{"compound": "O-terminated TiN(111) (1 ML of O on the sites of the next N layer, with H on one third of the O atoms)", "system": "surface O atom (bonded to 3 Ti; accepting an H bond from N; 0.1 Å below the adsorbate-free surface's top heavy atom; one of 3 alike) beside reacted Hf(NEtMe)4 (turned into C12H35HfN4 (with H3 from the slab, on O)), adsorption density 0.62 nm⁻²", "method": "r2SCAN+rVV10", "remark": "an idealized termination; other products may be lower", "shortest O–Ti bond length [Å]": 2.01, "maximum bond distance r_max(O–Ti) [Å]": 2.03, "hydrogen-bond distance to the H of the donor N–H group [Å]": 1.51}